formula; symmetry; case; functional; result
Mg3La2Zn3; R3m, #160; (11-20) slab, thickness t = 7.5 Å; r2SCAN; "mean nearest-neighbour distance 2.989 Å; film thickness (nucleus to nucleus) 6.194 Å; shortest interatomic distance d_min 2.935 Å"
Rb3LaCl6; C2/m, #12; (010) slab, thickness t = 8.0 Å; HSE06; "mean nearest-neighbour distance 2.912 Å; film thickness (nucleus to nucleus) 6.667 Å; shortest interatomic distance d_min 2.705 Å"
zinc bromide; I-42d, #122; (110) slab, thickness t = 10.2 Å; r2SCAN; "mean nearest-neighbour distance 2.363 Å; film thickness (nucleus to nucleus) 9.117 Å; shortest interatomic distance d_min 2.242 Å"
AlOCl; Pca21; sheet, 2 layers; HSE06+D3; "mean nearest-neighbour distance 1.880 Å; z_max − z_min of the atomic positions 13.77 Å; average layer spacing d_avg 8.279 Å"
TaRu3; P63/mmc; (0001) surface, 6.5 Å film; r2SCAN; "mean nearest-neighbour distance 2.632 Å; film thickness (nucleus to nucleus) 4.264 Å; shortest interatomic distance d_min 2.586 Å"
stannite-type Cu2CdSiTe4; -; (100) slab, thickness t = 12.2 Å; PBEsol; "mean nearest-neighbour distance 2.529 Å; film thickness (nucleus to nucleus) 12.34 Å; shortest interatomic distance d_min 2.411 Å"
RuRh2Pt; I4/mmm, #139; (100) slab, thickness t = 7.6 Å; r2SCAN; "mean nearest-neighbour distance 2.617 Å; film thickness (nucleus to nucleus) 5.753 Å; shortest interatomic distance d_min 2.584 Å"
Sc3BC3; P4/mmm, #123; (110) slab, thickness t = 4.7 Å; r2SCAN; "mean nearest-neighbour distance 1.859 Å; film thickness (nucleus to nucleus) 2.487 Å; shortest interatomic distance d_min 1.463 Å"
V11Ru; Immm, #71; (001) slab, thickness t = 18.7 Å; r2SCAN; "mean nearest-neighbour distance 2.520 Å; film thickness (nucleus to nucleus) 16.70 Å; shortest interatomic distance d_min 2.460 Å"
Zr3Sn; Cmcm, #63; (001) slab, thickness t = 10.3 Å; r2SCAN; "mean nearest-neighbour distance 3.017 Å; film thickness (nucleus to nucleus) 8.143 Å; shortest interatomic distance d_min 2.998 Å"
CsBeF3; P2_12_12_1, #19; (100) slab, thickness t = 9.6 Å; PBEsol; "mean nearest-neighbour distance 1.798 Å; film thickness (nucleus to nucleus) 7.459 Å; shortest interatomic distance d_min 1.460 Å"
YRhPO; P4/nmm; (100) surface, 11.7 Å film; r2SCAN; "mean nearest-neighbour distance 2.232 Å; film thickness (nucleus to nucleus) 10.20 Å; shortest interatomic distance d_min 2.176 Å"